With r2SCAN meta-GGA, we obtain for an isolated Ru atom dissolved in a-SiOₓ of composition x = 1.5 (in the 0 charge state, mean over the most stable site of each cell) (remark: the glass is a bond-switching model) a N↑ − N↓ of 0 μ_B.
With r2SCAN+rVV10, we obtain for the reaction SiH2* → SiH* + H* (decomposition of an adsorbed fragment; the group's H moves to a surface Si atom that is two bonds from its site) bridging the two atoms of one dimer (Ge and Ge) on otherwise adsorbate-free Si(001)-(2×1) (in-plane supercell area 2.36 nm²) (remark: the path was followed in a higher electronic state) a r(H-Si), bond formed, in the product geometry of 1.49 Å.
Calculations on Ni(Me-amd) adsorbed on Al/Ni-terminated NiAl(110) precovered with 5.3 Al(CH3) per nm² (0.94 nm² cell, Me-amd: N,N'-dimethylacetamidinate) with r2SCAN+rVV10//rev-vdW-DF2 (remark: the same calculation in rev-vdW-DF2 missed its lab check on clean surfaces; an adsorbed state may be short-lived) yield a formation energy w.r.t. Ni(s) + CH4(g) + NH3(g) + H2(g) of 4.82 eV and a ΔE_ads relative to the clean surface (positive = weaker adsorption) of 0.24 eV.
Calculations on a single Co adatom at a B step (with a triangular microfacet) of Cu(111) with r2SCAN+rVV10 (remark: this method missed its lab check on metal adatoms) yield an energy change on adsorbing a free atom at the step's foot (negative if bound) of -3.899 eV.
Calculations on Sr-doped polar orthorhombic HfO2 (Pca2₁) with Sr on 3.12% of cation sites and charge-compensating vacancies on 1.56% of O sites (σ = 0, single SQS configuration, Hf31SrO63) with r2SCAN meta-GGA yield a mean static dielectric constant at fixed strain of 21.8, an ε_aa(0) at fixed strain, a being the long axis of 19.5, an ε_b at fixed strain (static) of 23.1 and a polar-axis (c) static dielectric constant, strain-clamped of 22.7.
With r2SCAN meta-GGA, we obtain for a periodically ordered alloy containing 1 Se_Si per 16 Si lattice sites in Si (Fd-3m, no. 227) (F-43m Si15Se cell, zero net charge, (111)[11-2] shear deformation with all other strains free to relax) a ΔV/V_0 at shear strain γ = 37.6% of -5.6 %, a ΔV/V_0 at shear strain γ = 38.5% of -6.0 % and a ΔV/V_0 at shear strain γ = 39.4% of -6.3 %.
Calculations on a P_i center in zinc-blende SiC with r2SCAN meta-GGA yield a QTAIM charge of the P atom with the defect in the +2 charge state of -0.85 e and a QTAIM charge of the P atom with the defect in the 0 charge state of -0.94 e.
With r2SCAN with HSE06 band edges, we obtain for N on O's site in HfO2 (Pca21) (on the 4a site with 3 Hf + 1 O neighbours at a mean 2.21 Å) (remark: a charge may not be stable; an unsure finite-size correction; the carriers may be the host's own; the host's gap may be too narrow; this method missed its lab check) a (5+/4+) thermodynamic transition level above the valence band edge of 0.04 eV and a (5+/4+) thermodynamic transition level below the conduction band edge of 6.05 eV.
Calculations on the O-site N dopant in a-InGaZnO4 (at an O site with original In–O bond lengths of 2.05, 2.06 and 2.12 Å) with HISS (remark: a learned potential made the glass; not checked against measurements, and a related check on crystals missed; a single hole may be bound too weakly; one site in one model) yield a (0/1-) thermodynamic transition level below the conduction band edge of 0.76 eV and a (0/1-) thermodynamic transition level above the valence band edge of 2.53 eV.
With r2SCAN+rVV10, we obtain for wurtzite AlN with B on 12.5% of the cation sites and La on 12.5% of the cation sites (stress-free, one quasi-random Al36B6La6N48 cell, single domain) (remark: this method missed its lab check) a d33,f of a substrate-clamped film along the c axis of 5.71 pm/V.
Calculations on V_O at the 180° (100) domain wall in orthorhombic Pca2_1 Hf0.5Zr0.5O2 (with the tetragonal pattern reversed and the polar layers in register, cations ordered in planes that alternate along c, charge +2, defect at (0.25, 0.25, 0.25) of the non-polar parent's cell, 4-fold O site, one defect per 51 Å² of wall, wall moving with oxygen crossing the cation plane) with HSE06 on r2SCAN+rVV10 geometries (remark: not checked against measurements) yield an intrinsic domain-wall motion barrier (no defect) for the same wall area of 0.106 eV.
Calculations on a Hf atom (in C6H18HfN3; bonded to 3 N, and to 3 Ir of the surface) of the adsorbed product of the step Hf(NMe2)4 → Hf(NMe2)3* + NMe2* on bare Ir(111) slab (at a coverage of 0.98/nm²) with r2SCAN on r2SCAN+rVV10 geometries (remark: the product may have lower forms) yield a ground-state Bader charge of Hf of 2.13 e, a final-state partial charge on Hf from Bader analysis, including the charge of the core hole of 1.94 e and a change in adsorbate Bader electron population from the ground state to the core-hole state (overestimates electron transfer) of 1.02.
With harmonic transition-state theory on RPBE//rev-vdW-DF2, we obtain for CO2(a) → CO(a) + O(a) on the Mo(110) surface with a preadsorbed oxygen density of 6.2 atoms/nm² (slab cell with a surface area of 1.12 nm²) (remark: the layer rearranges into a higher form than its reference, and a lower one may exist) a log10 k_fwd (s⁻¹) at 200 °C of 10.6, a log10 k_fwd (s⁻¹) at 300 °C of 11.1, a log10 k_fwd (s⁻¹) at 400 °C of 11.5 and a log10 of the backward rate constant in site⁻¹ s⁻¹ at 300 °C and unit coverages of -3.8.
With optB88-vdW//rev-vdW-DF2, we obtain for the reaction [CH3][N]1[Si]2[N]([CH3])[C]12[CH3]* → cyclo[C(CH3)(NCH3)N(CH3)Si]* on Ru(10-11) (remark: not checked against measurements; a bond is so stretched that an adsorbate may be little more than its pieces; a pose with a barely broken bond is lower) a reaction energy for separately adsorbed reactants and products of -0.29 eV.
Calculations on the dissociation of adsorbed Ti(C6H6)2 into adsorbed Ti(C6H6) and C6H6 on the Si-terminated C54 TiSi2(111) surface with optB88-vdW//rev-vdW-DF2 (remark: the same calculation in rev-vdW-DF2 missed its lab check; the saddle is mainly another motion than the bond's breaking) yield an E_a from the adsorbed reactant of 0.72 eV and a saddle-point energy with respect to the gaseous reactant of -0.44 eV.
Calculations on an O atom (bonded to 4 In; 3.97 Å from the defect) at interstitial H (charge -1; as a hydroxyl; nearest metals In at 2.6 Å, In at 2.6 Å, In at 2.8 Å, In at 2.9 Å and In at 3.0 Å) in amorphous indium gallium zinc oxide with an atomic ratio of In:Ga:Zn = 10:1:1 with r2SCAN meta-GGA (remark: such values missed their lab check; a learned potential made the glass; it may ionize in a larger cell; metals trap two of the electrons, and in HSE06 such forms are almost never as stable as charge +1; includes a lasting rearrangement of the glass) yield a ¹⁷O quadrupolar coupling constant C_Q of 2.12 MHz and a η_Q of 0.80.